Q: What does PBEsol ΔSCF on r²SCAN+rVV10 geometries give for a surface Al atom (bonded to 4 O; 2.9 Å below the adsorbate-free surface's top heavy atom) beside reacted CF2 (turned into CH2F2O (with H2O from the slab, with no bond to the surface)) on a-Al2O3 functionalized with OH at 7.2 groups/nm² (surface coverage 0.90 nm⁻²) (remark: its lab check passed, but had no case like this; one small patch, and a learned potential made the glass; the surface is metastable, as it has a lower form; its calibration, in a metal, may not carry over; other products may be lower)?
A: The Al 2p3/2 XPS binding energy referred to the vacuum level of the surface before adsorption and calibrated to a single measured peak is 79.31 eV.